{"compound": "unsupported (001) nanosheet comprising 6 cationic layers of antipolar Pbca-ZrO2", "system": "indexed on a 10.1 × 5.3 × 5.1 Å cell, bare, doped with 1 La for Zr and 1 interstitial H per 53 Å² cell, dopants in the outermost cation layer", "method": "one-shot HSE06 on r2SCAN+rVV10 orbitals and geometries", "remark": "the same calculation in r2SCAN+rVV10 missed its lab check; includes a lasting rearrangement of the host; includes a rearrangement of a face with the dopants in the middle", "E_seg(La) relative to mid-slab sites (negative if the segregated site is preferred) [eV per La]": -2.500}
{"compound": "monoclinic hafnium dioxide", "space_group": "No. 14", "system": "S dopant on an O site adjacent to a Sn dopant on a Hf site, charge +1, spin 1/2, on the O site with 3 Hf at a mean 2.08 Å, about C1 symmetry", "method": "r2SCAN on HSE06 geometries", "remark": "this charge is never the stable one", "sum of Hf atomic spin populations [electrons]": 0.02, "sum of O atomic spin populations [electrons]": 0.51, "sum of S atomic spin populations [electrons]": 0.47, "sum of Sn atomic spin populations [electrons]": 0.00}
{"compound": "amorphous SiO2 surface carrying 4.1 × 10¹⁴ OH/cm²", "system": "band of the Si-C stretch of C bonded to two C and Si (mixed with the C-C stretch of CH bonded to two C; bend of CH bonded to two C; one mode per cell) at the reacting site after the step O-H* + SiPh(OMe)3 → O-SiPh(OMe)2* + MeOH, 1.5 nm² cell", "method": "GGA-PBEsol", "remark": "not checked against measurements; one small patch, and a learned potential made the glass; the product may have lower forms; rough, from few k-points", "infrared band strength per cell, summed over the two in-plane axes [km/mol]": 170}
{"compound": "WSi2", "space_group": "I4/mmm", "system": "V migration by the vacancy mechanism, on W's site, paired with a vacancy of W", "method": "r²SCAN", "remark": "this method missed its lab check; may not be converged with the cell's size; an upper bound", "extrinsic diffusion activation energy (fixed vacancy concentration) [eV]": 7.04}
{"compound": "bare Nb(110)", "system": "ordered monolayer of the carboxylic acid C7H6O2 (R-COOH → RCOO* + ½ H2, R = phenyl), 3.72 molecules per nm², 2 per cell", "method": "optB88-vdW on rev-vdW-DF2 geometries", "remark": "not checked against measurements; noisy by about 0.05 eV", "Φ_bare [eV]": 4.70}
{"compound": "amorphous InGaZnO_x (In/Ga/Zn molar ratio 2/1/1)", "system": "O atom (neighbours Ga at 1.84 Å (which has 4 O), Ga at 1.90 Å (4 O), In at 2.14 Å (5 O); 2.1 Å from the defect) at an O vacancy (charge +2; the missing O was bonded to 1 In, 2 Ga and 1 Zn; nearest metals In at 1.9 Å, Ga at 2.2 Å, Zn at 2.2 Å, Ga at 2.3 Å and Zn at 2.9 Å)", "method": "r2SCAN with a full core hole", "remark": "such values missed their lab check; a learned potential made the glass", "O K-edge NEXAFS onset shift referenced to the same atom without the defect [eV]": -0.22, "shift of the intensity-weighted mean energy of the O K-edge absorption vs. the same atom with the defect absent [eV]": -0.10}
{"compound": "clean InP(110)", "system": "surface P atom (bonded to H and 3 In; 0.4 Å below the adsorbate-free surface's top heavy atom) beside the adsorbed product of the step NH3 → NH2* + H* (NH3 dissociates at a bond to H), coverage 0.68 per nm²", "method": "HSE06 ΔSCF on r2SCAN+rVV10 geometries", "remark": "its lab check passed, but had no case like this; the product may have lower forms", "EB(P 2p3/2) (adsorbate-free surface E_vac = 0, calibrated to one experimental line) [eV]": 134.03, "P 2p3/2 relative binding energy (substrate line set to zero) [eV]": 0.69}
{"compound": "Ga on Si's site near the interface of Si3N4 on the polar faces of GaN", "system": "5.6 Å into the amorphous Si3N4 from interface 1, the Ga face, (0001), of GaN against Si3N4, at a site bonded to 4 N, Fermi level at the VBM of GaN, against α-Ga and Si", "method": "r²SCAN", "remark": "one site in one model; not checked against measurements", "defect formation energy in charge state 0 [eV]": 1.88, "defect formation energy in charge state -1 [eV]": 2.90}
{"compound": "bare Ir(111)", "system": "ordered monolayer of the phosphonic acid C6H2F5O3P (R-PO(OH)2 → RPO3H* + ½ H2, R = pentafluorophenyl), 3.14 molecules per nm², 2 per cell", "method": "rev-vdW-DF2", "remark": "this kind of calculation missed its lab check", "monolayer thickness d between the uppermost atoms of the uncoated substrate and of the molecules, neglecting H [Å]": 8.6}
{"compound": "amorphous In-Ga-Zn oxide (In:Ga:Zn = 10:1:1)", "system": "O atom (bonded to 3 In and 1 Ga; 2.51 Å from the defect) at interstitial H (charge -1; as H on metal; nearest metals In at 1.7 Å, In at 2.0 Å, In at 3.1 Å, In at 3.5 Å and Ga at 3.7 Å)", "method": "LAK on r2SCAN geometries", "remark": "such values missed their lab check; a learned potential made the glass; usually not the lowest form at this charge", "¹⁷O quadrupole coupling C_Q (eQV_zz/h) [MHz]": 2.31}
{"compound": "Li atom dissolved interstitially in amorphous Cu50Zr50", "system": "relaxed from the largest voids, mean over sites", "method": "r²SCAN", "remark": "a learned potential made the glass", "Bader effective charge of Li at its stable site, positive for electron loss [e]": 0.80, "Bader volume of Li at rest [Å^3]": 3.0, "local moment on the Li atom at its resting site [μ_B]": 0, "separation of the lithium atom from its closest neighbor in the relaxed state [Å]": 2.33}
{"compound": "molybdenum mononitride", "space_group": "No. 62", "system": "S at an interstitial site, another low site, S takes a site of N and pushes that atom out, S next to 6 Mo and 6 N, host N displaced off the lattice sites, 0.06 Å from the nearest ideal N site", "method": "RPBE on rescaled r2SCAN geometries", "remark": "not checked against measurements; the small cell strains the interstitial, raising its energy", "ΔE without ZPE vs. the lowest-energy r2SCAN site (S next to 6 Mo and 7 N, host N off-lattice) [eV]": 0.21}
{"compound": "amorphous WO3", "system": "reaction W-O + NH3 → W-NH2 + H-O of one molecule with one W-O bond, at one 1.94 Å bond picked for a low transition state, with the attacked W bonded to 5 O, and the leaving O to 2 W at an angle of 105° to the bond", "method": "transition-state theory on r2SCAN+rVV10", "remark": "not checked against measurements; a learned potential made the glass; other bonds change too; its cells are open ones, with large voids; may be several orders of magnitude too high; the search is unsure in glasses with a metal; counted from a lower form of the glass; no tunnelling or back reaction", "log₁₀ of the pseudo-first-order rate constant per bond in s⁻¹, in equilibrium with gas at 1 bar and 25 °C": -4.4}
{"compound": "a-InGaZnO4 (cooling rate 3 K/ps)", "system": "O atom (bonded to 1 In and 2 Ga at 1.87 to 2.21 Å), defect-free, quenched sample 6", "method": "r²SCAN", "remark": "such values missed their lab check; a learned potential made the glass", "¹⁷O quadrupole coupling C_Q (eQV_zz/h) [MHz]": 2.87, "electric field gradient asymmetry parameter": 0.38}
{"compound": "hydroxylated α-Al2O3(1-102) surface with 4.1 terminal and 4.1 bridging OH groups per nm²", "system": "gain peak (mostly the O-H stretch of OH bonded to three Al) in the infrared difference spectrum (after less before, reacting groups only, field normal to the surface, 20 cm-1 line width) of the step O-H* + HfCl4 → O-HfCl3* + HCl, 1.2 nm² cell", "method": "r2SCAN+rVV10", "remark": "such values missed their lab check in r2SCAN+rVV10; the product may have lower forms", "band position (harmonic approximation) [cm^-1]": 3761}
{"compound": "the aqueous cleavage of the Ga-N bond of Ga(OH)2(H2O)-NHGa(OH)2(H2O) (a cluster model of GaN) by HF with H3O⁺", "system": "3 further explicit waters, etchant at 1 mol/L, its parts already together, a path on which the metal first binds the new group", "method": "ωB97M-V/C-PCM//B3LYP-D4", "remark": "this method missed its lab check; includes the metal's uptake of water; the metal may hold too few waters; forms with a further bridge, which can be much lower, were left out", "Gibbs free energy of the reactant complex relative to the separated reactants at 25 °C [kJ/mol]": -63.3, "relative Gibbs energy of TS1 (Ga-F formation, 25 °C, separated reactants taken as zero) [kJ/mol]": -17.8, "Gibbs energy with respect to the infinitely separated reactants of the intermediate with the bond intact and a new group other than water coordinated to the metal at 25 °C [kJ/mol]": -84.9, "relative free energy of the product complex (PC) at 25 °C, with the sum of the isolated reactants set to zero [kJ/mol]": -99.4}